Calculated properties

We ran GGA-PBEsol on Zn2Hg2STe3 in P3m1 and found that its K0 is 49 GPa. We ran GGA-PBEsol on Cr4N in Pm-3m and found that its K0 is 297 GPa. When BaFeSbO6 in P312 is calculated with SevenNet-0 (machine-learned potential), the K0 is 67 GPa. We ran r²SCAN on KSrHgSb in P-43m and found that its K0 is 24 GPa. We ran PET-OMAD-S (machine-learned potential) on MoNbAs3 in C2/m and found that its K0 is 103 GPa. We ran MACE-MPA-0 (machine-learned potential) on InAu2SnBi in C2/m and found that its K0 is 51 GPa. When LuZrSi2 in Amm2 (in the unit cell of YLuSi2) is calculated with r²SCAN, the K0 is 75 GPa. We ran PET-OMAD-S (machine-learned potential) on CuZnHgBS4 in I-4 and found that its K0 is 87 GPa. When Pd2AuCuSn4 in P-3m1 is calculated with MACE-MPA-0 (machine-learned potential), the K0 is 81 GPa. We ran GGA-PBEsol on lithium tetraselenophosphate in I-42m and found that its K0 is 29 GPa. When Cr7Al in I4/mmm is calculated with GGA-PBEsol, the K0 is 250 GPa. We ran MACE-MPA-0 (machine-learned potential) on Zr2CrAg in P4/mmm (remark: doubtful: it relaxed to a cell whose proportions differ from the given one's by over 8%) and found that its K0 is 91 GPa. When KLiHgAs in R3m is calculated with MACE-MPA-0 (machine-learned potential), the K0 is 20 GPa. When CrCo3 in Pm-3m is calculated with PET-OMat-S (machine-learned potential), the K0 is 124 GPa. When CsRbMgI4 in Cmcm is calculated with PET-MAD-S 1.6 (machine-learned potential), the K0 is 12 GPa. We ran r²SCAN on Zr3N in P6322 (on the lattice of Zr3O) and found that its K0 is 151 GPa. When Ba2Ca2SbBiSe in I4mm is calculated with PET-MAD-S 1.6 (machine-learned potential), the K0 is 35 GPa. When InBi2 in P6/mmm is calculated with r2SCAN+D3(BJ), the K0 is 48 GPa. When C5H10N10S2 in P-1 is calculated with rVV10, the K0 is 10 GPa. We ran SevenNet-l3i5 (machine-learned potential) on CaPt3Si2 in P6/mmm (in the unit cell of CaNi3Si2) and found that its K0 is 344 GPa. We ran GFN1-xTB (tight binding) on Cu8Ga in I4/mmm and found that its K0 is 60 GPa. We ran SevenNet-0 (machine-learned potential) on SrCd4Ge3 in P4/mmm and found that its K0 is 47 GPa. We ran MACE-MPA-0 (machine-learned potential) on TaNbN2 in P-3m1 and found that its K0 is 406 GPa. When Y4SeTe5 in C2/m is calculated with GGA-PBEsol, the K0 is 33 GPa. When YAgCd in C2/m is calculated with r²SCAN (remark: doubtful: it relaxed to a cell whose proportions differ from the given one's by over 8%), the K0 is 68 GPa. When sodium manganese dioxide in P-1 is calculated with GGA-PBEsol, the K0 is 96 GPa. When BaBiS3 in Pm-3m is calculated with HSE12, the K0 is 58 GPa. We ran GGA-PBEsol on AgZn2InSe4 in Pm and found that its K0 is 57 GPa. We ran PET-OMat-S (machine-learned potential) on Pb3HgTe4 in C2/c (P1 atomic arrangement with 42% mixed pairs) and found that its K0 is 22 GPa. When Be2Sn2P3Bi in C2 is calculated with vdW-DF2, the K0 is 53 GPa. When In2TeS4 in C2/m is calculated with BEEF-vdW, the K0 is 12 GPa. We ran HSE on cesium hexafluorouranate(V) in R-3 and found that its K0 is 7 GPa.